DFT results

When the gas-phase reaction [In(CF3)3]2 → 2 In(CF3)3 is calculated with PBE0-D3(BJ), the reaction entropy at 298 K and 1 bar is 199 J/(mol K). When the Cl<sub>O</sub>-N<sub>O</sub> associate in baddeleyite (O<sub>2</sub>Zr) (charge +3, spin 1/2, on the O site with 3 Zr at a mean 2.09 Å and the O site with 3 Zr at a mean 2.09 Å, about C1 symmetry, nucleus: O with 3 Zr at 2.07 to 2.14 Å, 2.7 Å from the atom with the most spin) is calculated with r2SCAN on HSE06 geometries, the quadrupole coupling eQVzz/h of ¹⁷O is -0.87 MHz and the net spin on the atom (in its Voronoi cell) is 0.032 electrons. When Ru(acac)3 adsorbed on B-precovered Ru(10-15) (10.6 B/nm²) (1.69 nm² cell, acac: acetylacetonate) is calculated with optB88-vdW//rev-vdW-DF2 (remark: the same calculation in rev-vdW-DF2 missed its lab check on clean surfaces; the surface itself rearranges; the program warned about an electronic state; the search may have missed a lower arrangement of the layer; the clean surface was searched harder than the layer; it binds differently on the clean surface), the change in adsorption energy from the clean surface (positive if weaker) is 2.48 eV. We ran PBEsol on HSE06 geometries on the complex formed by Si-site vanadium and F in an interstitial position in 4H-CSi (4H polytype, charge +1, spin 1/2, on the quasi-cubic site of Si, about C1 symmetry, nucleus: Si with 4 C at 1.82 to 1.97 Å and 1 V at 2.57 Å, 2.57 Å from the atom with the most spin) (remark: the isotropic part lacks core polarization) and found that its isotropic ²⁹Si hyperfine coupling a is -22.7 MHz and its axial ²⁹Si hyperfine coupling b (A∥ = a + 2b) is -0.47 MHz. When SiH<sub>2</sub>I<sub>2</sub> adsorbed on fluorinated bixbyite Y<sub>2</sub>O<sub>3</sub>(111) with 3.1 bridging F per nm² (molecularly adsorbed at 0.52 per nm²) is calculated with HSE06-D3//r2SCAN+rVV10 (remark: not checked against measurements; at best metastable, as a reacted form is lower in r2SCAN+rVV10), the adsorption energy (negative if bound) is -1.91 eV. We ran DD-r2SCAN on Mg-site vanadium in MgO (#225) (spin state with total moment 1 μB for defect charge +2 and 2 μB for defect charge +1) (remark: such values missed their lab check) and found that its emission width at 0 K (electron capture at charge +2) is 0.79 eV and its emission width at 0 K (hole capture at charge +1) is 0.73 eV. When the Sr<sub>Hf</sub>-Li<sub>i</sub> associate in monoclinic HfO<sub>2</sub> (#14) (spin state with total moment 0 μB for defect charge +1 and 1 μB for defect charge 0) is calculated with HSE (remark: one charge is never the lowest (negative U); the carrier changes its orbital on the way; one vibration describes it poorly; the host also self-traps holes; such barriers missed their lab check, and real ones can be far lower), the classical capture barrier from the configuration-coordinate curves (hole capture at charge 0) is 1.18 eV. We ran PBEsol at r2SCAN's lattice on the O<sub>As</sub>-H<sub>i</sub> associate in zinc-blende AsGa (#216) (charge 0, C3v symmetry, local vibrational mode: the highest of 4, mainly a stretch of Ga-H) (remark: the cell may be too small) and found that its harmonic wavenumber (64-site cell, one k-point) is 1939 cm-1. We ran DD-RSH-CAM on a Mg<sub>i</sub> center in zinc-blende SZn (#216) and found that its distance from the Mg atom to its nearest neighbour, S (charge +2) is 2.33 Å and its distance from the Mg atom to its nearest neighbour, S (charge +1) is 2.40 Å. We ran optB88-vdW//rev-vdW-DF2 on Cl atom transfer from adsorbed Al(C<sub>2</sub>H<sub>5</sub>)Cl<sub>2</sub> to the Al-terminated Ni<sub>2</sub>Al<sub>3</sub>(10-11) surface, leaving Al(C<sub>2</sub>H<sub>5</sub>)Cl* (remark: this method puts whole depositions too far uphill) and found that its reaction energy (each species adsorbed separately) is 0.22 eV. When a Ga<sub>Si</sub> center in NbSi<sub>2</sub> (#180) is calculated with optB86b-vdW on r2SCAN geometries (remark: not checked against measurements), the solution energy (against bulk Ga and bulk Si) is 0.40 eV. We ran r2SCAN on r2SCAN+rVV10 geometries on a Ru atom (bonded to 2 O of the surface) of the adsorbed product of the step O-H* + O-Ru(C5H5)* → (O)2Ru* + CpH (earlier: RuCp2 binds at O-H and loses Cp as CpH) on a-SiO<sub>2</sub> functionalized with OH at 4.1 groups/nm² (θ = 0.69 nm⁻²) (remark: one small patch, and a learned potential made the glass; the surface is metastable, as it has a lower form; the product may have lower forms; less sure, as electrons probably drifted into a level that the hole pulls down) and found that its Bader charge of Ru (with the core hole, counting its charge) is 1.20 e, its local spin moment of Ru (with the core hole) is 2.48 μB and its adsorbate's gain of Bader electrons with the core hole (which overstates the charge transfer) is 0.93. When the recoil ejection of F from the surface of clean amorphous InGaZnO<sub>4</sub> after addition of HF at 3.4 nm⁻² (one trajectory with 6.529 eV imparted along the outward normal to F lying 0.90 Å below the uppermost atom and held to the surface by 1 F-In bond, 1.16 nm² surface cell at 0 K) is calculated with r2SCAN molecular dynamics (remark: the fragment may still share charge with the slab where its flight was stopped; a learned potential made the glass), the rise of the F (at 62.66 fs) is 3.53 Å and the rise of the F (at 76.16 fs) is 4.05 Å. We ran PBE0-D3(BJ)/SMD//B3LYP-D4 on the reaction of the OH⁻ anion with Ti(OH)<sub>3</sub>–OTi(OH)<sub>3</sub> (model compound for TiO<sub>2</sub>) that cleaves the Ti–O linkage in water (1 extra explicit H2O, 1 M etchant, hydrolysis) (remark: this method missed its lab check; the metal has fewer neighbors than in many solids, so may react far more easily than its film; the metal may hold too few waters; with so few waters the barrier may be far off; ωB97M-V's barriers on metals are below measured ones; forms with a further bridge, which can be much lower, were left out) and found that its Gibbs energy barrier at 25 °C (largest rise from the reactants or any minimum reached first) is 33.2 kJ/mol and its log10 of the Eyring rate per bond in s⁻¹ (25 °C, 1 mol/L of etchant) is 7.0. We ran r2SCAN on HSE06 geometries on the Zn<sub>Al</sub>-Zn<sub>Al</sub> associate in wurtzite AlN (#186) (q = -1, S = 1/2, approximate Cs symmetry) and found that its net spin on all the Al atoms is 0.00 electrons, its net spin on all the N atoms is 0.90 electrons and its net spin on all the Zn atoms is 0.09 electrons. When Ga(CH<sub>3</sub>)F<sub>2</sub> + HF → GaF<sub>3</sub> + CH<sub>4</sub> (gas-phase protonolysis) is calculated with ωB97X-D3(BJ), the activation entropy at 298 K and 1 bar (from separated reactants, singlet path) is -146.2 J/(mol K) and the zero-point contribution to the activation enthalpy (from separated reactants, singlet path) is -1.8 kJ/mol. When the reaction SiH2I2* → SiHI2* + H* on Si-terminated MnP-type RhSi(011) (axes b < a < c) precovered with 4.4 CH2CHCH2 per nm² (lateral cell area: 1.58 nm²) is calculated with optB88-vdW//rev-vdW-DF2 (remark: the same calculation in rev-vdW-DF2 missed its lab check on clean surfaces' barriers; the barrier may be too low, as DFT didn't follow the whole path), the activation barrier from the adsorbed reactant is 1.37 eV and the energy of the transition state relative to the gas-phase reactant is 0.73 eV. We ran harmonic transition-state theory on optB88-vdW//rev-vdW-DF2 on Si<sub>3</sub>H<sub>8</sub>* → SiH<sub>3</sub>SiHSiH<sub>3</sub>* + H* on Co/Si-terminated CoSi(100) with 0.6 iPr-dad per nm² (1.56 nm² cell, iPr-dad: 1,4-diisopropyl-1,4-diazabutadiene) (remark: the same calculation in rev-vdW-DF2 missed its lab check on clean surfaces' barriers) and found that its log10 of the backward rate constant in s⁻¹ (300 °C, per site at unit coverages) is 5.8 and its log10 of the reaction probability per collision from the gas (300 °C, if the layer doesn't block it) is 0.0. When the reaction Co(EtCp)2(g) + 2 SiH3CH3(g) → CoSi2(s) + 2 cyclo[C(CHCH3)CHCHCHCH](g) + 2/7 cyclo[C(CCH2)CHCHCHCH](g) + 43/7 H2(g) is calculated with optB88-vdW//rev-vdW-DF2 (remark: this method missed its lab check, putting depositions too far uphill), the electronic reaction energy is 2.87 eV, the reaction free energy with each gas at 1 bar (200 °C) is -1.00 eV, the reaction free energy with each gas at 1 bar (300 °C) is -1.65 eV and the reaction free energy with each gas at 1 bar (400 °C) is -2.31 eV. When a C atom (bonded to 3 H and C) of intact adsorbed EtOH on bare (1-102) surface of α-Al<sub>2</sub>O<sub>3</sub> (θ = 0.82 nm⁻²) is calculated with r2SCAN+rVV10, the shortest bond length C-H is 1.09 Å, the longest bond length C-H is 1.10 Å, the bond length C-C is 1.51 Å and the height above the adsorbate-free surface's top heavy atom is 2.3 Å. We ran LDA on PBEsol geometries on tantalum atoms randomly occupying titanium lattice sites in Si<sub>2</sub>Ti (#70) (Ti-site fraction 19%, overall site fraction 6.2/100) and found that its density of states at the Fermi level is 0.29 states/(eV atom). When a Ta<sub>i</sub> center in cubic BP (defect charge of +1) is calculated with GGA-PBEsol (remark: from a small supercell, whose images affect the defect strongly), the distance from Ta to B (the 3 nearest B) is 2.11 Å, the stretching force constant between Ta and B (the 3 nearest B) is 13.5 eV/Å², the distance from Ta to B (the 4th nearest B) is 2.21 Å, the stretching force constant between Ta and B (the 4th nearest B) is 13.6 eV/Å², the distance from Ta to P (the 3 nearest P) is 2.41 Å and the stretching force constant between Ta and P (the 3 nearest P) is 10.2 eV/Å². When F diffusion into the Al-terminated γ-TiAl(110) surface (indices of the four-atom cell, the most weakly bound atom of an adsorbed layer of 10.2 F atoms/nm² (7 per cell), with the others left on the surface, from its most stable site on the surface to that up to 2.15 Å deep) is calculated with rev-vdW-DF2 + harmonic transition-state theory (remark: not checked against measurements; a lower route may have been missed; rough, as the saddle is mainly a motion of other atoms), the log10 of the rate constant in s⁻¹ (200 °C) is -13.1, the log10 of the rate constant in s⁻¹ (300 °C) is -8.6 and the log10 of the rate constant in s⁻¹ (400 °C) is -5.5. When the F<sub>O</sub>-Fe<sub>Ga</sub> associate in β-Ga<sub>2</sub>O<sub>3</sub> (#12) (charge +1, spin 5/2, on the O site with 3 Ga at a mean 1.91 Å and the Ga site with 6 O at a mean 2.00 Å, about C1 symmetry, nucleus: O with 3 Ga at 1.87 to 2.14 Å and 1 Fe at 2.02 Å, 2.02 Å from the atom with the most spin) is calculated with PBEsol on HSE06 geometries, the isotropic ¹⁷O hyperfine coupling a is -10.0 MHz, the axial ¹⁷O hyperfine coupling b (A∥ = a + 2b) is -2.81 MHz, the quadrupole coupling eQVzz/h of ¹⁷O is -2.52 MHz and the net spin on the atom (in its Voronoi cell) is 0.116 electrons.